DFT results

the aqueous cleavage of the Si-H bond of SiH-H on an edge of a ten-atom cage cut from silicon and capped with H, as on a (100) face (a cluster model of silicon) by water (helped by H3PO4) (extra explicit H2O: 3, etchant: 1 mol/L, pathway: direct, no adduct) was studied in ωB97M-V/C-PCM//B3LYP-D4 (remark: this method missed its lab check), where its Gibbs energy barrier at 25 °C (largest rise from the reactants or any minimum reached first) equals 154.6 kJ/mol and its log10 of the Eyring rate per bond in s⁻¹ (25 °C, 1 mol/L of etchant) equals -14.3.
Al on C's site next to B on C's site in C (space group Fd-3m) (charge +1, spin 1/2, about Cs symmetry) was studied in r2SCAN on HSE06 geometries (remark: probably depends on the cell's size), where its net spin on all the Al atoms equals 0.04 electrons, its net spin on all the B atoms equals 0.00 electrons and its net spin on all the C atoms equals 0.96 electrons.